HSE06 + Boltzmann transport with a constant mean free path gives LuPdGe (Imm2) (r2SCAN structure, axes a < c < b) (remark: not checked against measurements) a [ρ(B) − ρ(0)]/ρ(0) (orbital, B ⊥ J, mean of three axes, Bλ = 100 T nm) of 3.7 %, a [ρ(B) − ρ(0)]/ρ(0) (orbital, B ⊥ J, mean of three axes, Bλ = 1000 T nm) of 100 %, a longitudinal orbital MR ratio [ρ(B) − ρ(0)]/ρ(0) at Bℓ = 100 T nm, three-axis mean of 1.4 % and a longitudinal orbital MR ratio [ρ(B) − ρ(0)]/ρ(0) at Bℓ = 1000 T nm, three-axis mean of 24 %.